Simulation summary

Q: What does r2SCAN+U give for Ba2Ni7F18 [P-1]?
A: The shear modulus is 38.4 GPa, the Young's modulus is 99.9 GPa, the Poisson ratio is 0.30, the density is 5.13 g/cm³, the hydrostatic bulk modulus is 83.2 GPa and the universal anisotropy index is 0.19.

Task: estimate the r2SCAN+U+rVV10 result for Ti2I2BrCl [Pmn2_1].
Answer: sizes of spin moments (with spin-orbit coupling, Ti) 1.56 μB

Task: estimate the DFT (r2SCAN) result for La9Al3O2 [P-3m1] (remark: metallic, and in good metals electrons carry most of the heat).
Answer: bulk over shear modulus 1.61, longitudinal sound speed 3.94 km/s, transverse sound speed 2.29 km/s, mean sound speed 2.55 km/s, Debye temperature 251 K and minimum lattice thermal conductivity 0.52 W/(m K)

Task: estimate the DFT (r2SCAN) result for rock-salt SnS [Fm-3m].
Answer: colour CIELAB (L*) 79, colour CIELAB (a*) -1, colour CIELAB (b*) -3 and colour CIELAB (C*) 3

Task: estimate the DFT (r2SCAN) result for Sr2TaO3N [Cmcm].
Answer: elastic constant (C11) 246 GPa, elastic constant (C12) 95.6 GPa, elastic constant (C13) 84.0 GPa, elastic constant (C22) 233 GPa, elastic constant (C23) 78.6 GPa and elastic constant (C33) 257 GPa

Q: What does hybrid DFT (HSE06) give for TlCr3O8 [P-3]?
A: The sizes of the largest moments within atomic spheres (Cr) is 2.37 μB.

Q: What does DFT (r2SCAN) give for B2 RhAl [Pm-3m]?
A: The unscreened plasma energy of free electrons is 4.98 eV, the lowest plasmon is 19.94 eV, the sunlight absorbed by an opaque piece is 48 %, the daylight through a 10 nm film is 33 % and the mean interband ε2 from 800 to 2500 nm is 19.

Q: What does DFT (r2SCAN) give for KPu(PO4)2 [C2/m]?
A: The sizes of spin moments (with spin-orbit coupling, Pu) is 2.62 μB and the net spin moment (with spin-orbit coupling) is 2.85 μB per formula unit.

Q: What does DFT (r2SCAN) give for MgRh2Al [P4/mmm]?
A: The states at the Fermi level is 0.27 per eV per atom.

Task: estimate the r2SCAN+rVV10 result for Rb2Ag2ZrSe2S2 [C2].
Answer: electron effective mass 0.42 electron masses

Q: What does r2SCAN+rVV10 give for Cs2LaPrSe4 [P2/m]?
A: The distance to the next valence band is 0.00 eV.

Task: estimate the r2SCAN+U result for Tl2U3NpO12 [R-3m].
Answer: magnetic moment 0.17 μB per atom